First-principles data

ωB97M-V//ωB97X-D3(BJ) gives the GeHFCl + Cl⁻ channel of DEA to gaseous GeHFCl$_{2}$ (remark: not checked against measurements) a minimum energy thermochemically required for the reaction at 0 K of 0.44 eV. DFT (PBEsol) predicts that the anatase polymorph of TiO$_{2}$ with 2 O-site vacancies and substitution of 2 Ti by Zn per 8 formula units (fully optimized lattice, most stable atomic arrangement found) (remark: the same calculation in r2SCAN+rVV10 missed its lab check; the rutile cell is probably only metastable; the anatase cell is probably only metastable; the anatase cell is partly reconstructed; these methods wrongly put other TiO2 phases below rutile) has an E − E$_{rutile}$ of -154.2 meV per formula unit.